Simulation summary

CrSBr (Pmmn), freestanding sheet, 2-layer slab | r2SCAN+rVV10 | cleavage energy E_cl: 0.25 J/m^2
LaI₃ (R-3), freestanding sheet, 1-layer slab | r2SCAN+D3(BJ) | cleavage energy E_cl: 0.15 J/m^2
WSTe (R3m), sheet, 2 layers | optB86b-vdW | cleavage energy E_cl: 0.57 J/m^2
Mg₂ClBr₃ (P2/m), freestanding sheet, 1-layer slab | SevenNet-0+D3(BJ) (machine-learned potential) | cleavage energy E_cl: 0.16 J/m^2